DFT results

[PBEsol] CrB-type BNb (remark: without LO-TO splitting): ω_max(Γ) = 622 cm-1
[PBEsol] Ru (remark: without LO-TO splitting): ω_max(Γ) = 266 cm-1
[PET-OMAD-S (machine-learned potential)] Li2PdSb [F-43m] (remark: without LO-TO splitting): ω_max(Γ) = 364 cm-1
[PET-OMAD-S (machine-learned potential)] MoN3Ta2 [P-6m2] (remark: without LO-TO splitting): ω_max(Γ) = 583 cm-1
[PBEsol] CdHf2 [I4/mmm] (remark: without LO-TO splitting): ω_max(Γ) = 143 cm-1
[PBEsol] ordered GaP0.5As0.5 [P3m1] (remark: without LO-TO splitting): ω_max(Γ) = 349 cm-1
[PET-OMAD-S (machine-learned potential)] CaMg2N2 [P-3m1] (remark: without LO-TO splitting): ω_max(Γ) = 502 cm-1
[PBEsol] rocksalt CZr [Fm-3m], under 4 GPa pressure (remark: without LO-TO splitting): ω_max(Γ) = 456 cm-1; vs expt.: CZr (Fm-3m) at ambient pressure: zone-centre TO phonon 13 THz (zone-centre optical mode, TO and LO not distinguished)
[PET-OMAD-S (machine-learned potential)] rock-salt TaC [Fm-3m], +1.6% biaxial strain in the (001) plane (remark: without LO-TO splitting): ω_max(Γ) = 587 cm-1
[MACE-MPA-0 (machine-learned potential)] ordered PbS0.5Se0.5 [P3m1] (remark: without LO-TO splitting): ω_max(Γ) = 185 cm-1
[PBEsol] B1 ScSe (remark: without LO-TO splitting): ω_max(Γ) = 246 cm-1
[PET-OMat-S (machine-learned potential)] MoP3TaTi [P3m1] (remark: without LO-TO splitting): ω_max(Γ) = 413 cm-1